S$_7$Ta$_2$TeW$_2$ [P3m1], aluminum substituting for tungsten (Al$_{\mathrm{W}}$) (next to 3 S and 3 Te), 1/8 substitution; HSE06+D3(BJ) (remark: doubtful: the cells may differ in a second way, such as a distortion that only some of them made, so their differences needn't come from the stated change); electronic DOS in a window of about ±0.4 eV centered on the Fermi energy 0.322 states/eV per atom
barium hexaboride (BaB$_6$) [Pm$\bar{3}$m]; HISS; calculated largest spacing between adjacent energy levels near the Fermi level 0.429 eV; calculated energy separation between the highest filled and lowest empty states 0.429 eV